Simulation summary

r2SCAN+rVV10 predicts that rhombohedral Fr₃Ra₂SbBr₄ [R3̄m] has a calculated band gap of 1.68 eV.